First-principles data

trigonal Cr₂PdTe₆ (space group P3̄1m), 2D sheet, 2L by DFT (r2SCAN) → magnetization M 0.60 μB/atom
tetragonal MnFeAl₂ (space group I4̄m2), (100) facet, 7.2 Å thick film by HISS → magnetization M 1.58 μB/atom
Co2Pt2Ni7 (space group C2/m) by DFT-PBEsol → magnetization M 0.78 μB/atom
tetragonal Rb₂VF₂Br₄ (space group I4/mmm) by DFT (r2SCAN) → magnetization M 0.11 μB/atom
CsMnBr3 (space group P63/mmc), (10-10) surface, 19.6 Å film by hybrid DFT (HSE06) (remark: not the ground state) → magnetization M 1.00 μB/atom
tetragonal V₂Co₂Zn (space group P4/mbm), (100) facet, 10.1 Å thick film by DFT (LDA) → magnetization M 0.21 μB/atom
cubic Mn₃IrSi (space group P2₁3), (001) facet, 12.5 Å thick film by GAM → magnetization M 2.07 μB/atom
monoclinic SrMgCuF₈ (space group Cm) by AM05+U → magnetization M 0.09 μB/atom
monoclinic Mn₃FeB₄ (space group Pc) by DFT (r2SCAN) → magnetization M 1.01 μB/atom
GdPdBi, (110) slab, ca. 12 Å thick, outermost gadolinium exchanged for yttrium by DFT-PBEsol → magnetization M 1.40 μB/atom
Fe2Co3 (space group R-3m), (0001) surface, 10.1 Å film by DFT-PBEsol (remark: not the ground state) → magnetization M 1.91 μB/atom
orthorhombic MnCo₂ (space group Cmcm), (001) facet, 5.8 Å thick film by vdW-DF2 (remark: doubtful) → magnetization M 0.20 μB/atom
tetragonal BaGd₂PdO₅ (space group P4/mbm), (101) facet, 4.4 Å thick film by DFT (r2SCAN) → magnetization M 1.56 μB/atom
Co3Ni (space group I4/mmm), (100) surface, 5.2 Å film by DFT (r2SCAN) → magnetization M 1.68 μB/atom
rhombohedral IrCo₂NiGa₄ (space group R3̄m), (101̄0) facet, 4.7 Å thick film by hybrid DFT (HSE06) → magnetization M 0.45 μB/atom
FeIrCo4 (space group Pmmm) by DFT-PBEsol (remark: not the ground state) → magnetization M 1.33 μB/atom